DFT results

surface reaction between Al(CH₃)₂* and MoCl₅* giving Al(CH₃)₂Cl* and MoCl₄* on molybdenum (111) / harmonic transition-state theory on RPBE//rev-vdW-DF2 (remark: a lower minimum lies just before the saddle; no saddle was found on the path; further bonds break past the saddle) / log₁₀(k_1/s⁻¹), forward step, per site with θ = 1 for each adsorbed reactant, T = 200 °C: 10.9 / log₁₀(k_1/s⁻¹), forward step, per site with θ = 1 for each adsorbed reactant, T = 300 °C: 11.3 / log₁₀(k_1/s⁻¹), forward step, per site with θ = 1 for each adsorbed reactant, T = 400 °C: 11.5
decomposition of surface-bound H₂ to 2 surface-bound hydrogen atoms on Ru(0001) already carrying 5.9 I per nm², 1.02 nm² cell / harmonic transition-state theory on r2SCAN+rVV10//rev-vdW-DF2 (remark: the same calculation in rev-vdW-DF2 missed its lab check on clean surfaces' barriers) / log10 k_fwd (s⁻¹) at 200 °C: 13.0 / log10 k_fwd (s⁻¹) at 300 °C: 13.1 / log10 k_fwd (s⁻¹) at 400 °C: 13.1 / log10 k_b (s⁻¹ per site, unit coverages) at 300 °C: 11.6 / base-10 logarithm of the reaction probability per incident gas molecule at 300 °C, if not blocked by the layer: 0.0
reaction Rh(EtCp)(chd)* → Rh(EtCp)* + chd* on Rh(111), chd: 1,3-cyclohexadiene / harmonic transition-state theory on rev-vdW-DF2 (remark: this method missed its lab check on barriers; a much lower path may exist; DFT didn't follow the whole path) / log10 k_fwd (s⁻¹) at 200 °C: -8.8 / log10 k_fwd (s⁻¹) at 300 °C: -5.0 / log10 k_fwd (s⁻¹) at 400 °C: -2.3 / log10 k_b (s⁻¹ per site, unit coverages) at 300 °C: -23.0 / log10 of the reactive sticking coefficient at 300 °C: -9.5